DFT results

Crystal; System; Method; Remark; Result
free pair of neutral silver and lanthanum atoms; spin treatment: unrestricted, state: lowest found; scalar-relativistic CCSD(T); unlike r2SCAN's; "net number of unpaired spins (0.6 Å apart) 4; net number of unpaired spins (2.2 Å apart) 0.00; net number of unpaired spins (2.4 Å apart) 0.00"
an isolated pair of neutral Sc and I atoms; lowest electronic state found, spin-unrestricted; scalar-relativistic Hartree-Fock; unlike r2SCAN's; "net number of unpaired spins (1.3 Å apart) 4; net number of unpaired spins (1.6 Å apart) 0.00"
an isolated pair of neutral V and Zr atoms; lowest electronic state found, spin-unrestricted; scalar-relativistic r2SCAN; -; "net number of unpaired spins (1.2 Å apart) 1; net number of unpaired spins (1.3 Å apart) 1; net number of unpaired spins (1.4 Å apart) 1; net number of unpaired spins (1.8 Å apart) 3"
an isolated pair of neutral He and W atoms; lowest electronic state found, spin-unrestricted; scalar-relativistic Hartree-Fock; unlike r2SCAN's; "net number of unpaired spins (0.6 Å apart) 4; net number of unpaired spins (0.7 Å apart) 4; net number of unpaired spins (0.8 Å apart) 4; net number of unpaired spins (0.9 Å apart) 4; net number of unpaired spins (1.4 Å apart) 6; net number of unpaired spins (1.5 Å apart) 6"
free pair of neutral carbon and bismuth atoms; spin treatment: unrestricted, state: lowest found; scalar-relativistic r2SCAN; -; "net number of unpaired spins (1.1 Å apart) 1; net number of unpaired spins (1.2 Å apart) 1; net number of unpaired spins (1.3 Å apart) 1; net number of unpaired spins (1.4 Å apart) 1; net number of unpaired spins (1.5 Å apart) 1; net number of unpaired spins (1.6 Å apart) 1"
an isolated pair of neutral Zr and Ba atoms; lowest electronic state found, spin-unrestricted; scalar-relativistic CCSD(T); unlike r2SCAN's; "net number of unpaired spins (2 Å apart) 0.00; net number of unpaired spins (2.2 Å apart) 0.00"
free pair of neutral cobalt and lead atoms; spin treatment: unrestricted, state: lowest found; scalar-relativistic ωB97M-V; unlike r2SCAN's; "net number of unpaired spins (0.4 Å apart) 1; net number of unpaired spins (1.6 Å apart) 3"
free pair of neutral yttrium and tellurium atoms; spin treatment: unrestricted, state: lowest found; scalar-relativistic r2SCAN; -; "net number of unpaired spins (0.8 Å apart) 1; net number of unpaired spins (0.9 Å apart) 1; net number of unpaired spins (1 Å apart) 1; net number of unpaired spins (1.1 Å apart) 1; net number of unpaired spins (1.2 Å apart) 3; net number of unpaired spins (1.3 Å apart) 3"